Simulation summary

1. BaAgSeF (P4/nmm), Se 3d5/2 core electrons: HSE06 core-electron binding energy (CEBE) measured from the VB top 52.45 eV
2. Rb2Hf3OF12 (R-3m), T = 600 K: r2SCAN κph ∥ a 1.0 W/m-K, κph ∥ b 1.0 W/m-K, lattice thermal conductivity κl in the c direction 0.58 W/m-K